{"formula": "Ga on As's site near the interface of Al2O3 on In0.5Ga0.5As(110)", "case": "0.7 Å into the In0.5Ga0.5As from interface 1, the upper (110) face of In0.5Ga0.5As against Al2O3, at a site bonded to 1 Al + 2 Ga + 1 In", "xc": "HSE", "remark": "one site in one model; includes a wider rearrangement of the stack; this method missed its lab check", "vertical CTL from q = +1 to q = 0 with respect to the In0.5Ga0.5As VBM [eV]": 0.41, "structural relaxation energy after vertical charging, q = +1 to q = 0 [eV]": 0.38, "vertical CTL from q = 0 to q = +1 with respect to the In0.5Ga0.5As VBM [eV]": -0.30, "structural relaxation energy after vertical charging, q = 0 to q = +1 [eV]": 0.32, "offset ΔQ of the potential energy minima in the configuration coordinate diagram, +1/0 [amu^½ Å]": 4.1}